| formula | space group | functional | magnetic moment per atom [μB per atom] |
|---|---|---|---|
| KNaSbAsF10 | P-1 | r2SCAN+rVV10 | 0.00 |
| As2Te2S | R-3m | rev-vdW-DF2 | 0.00 |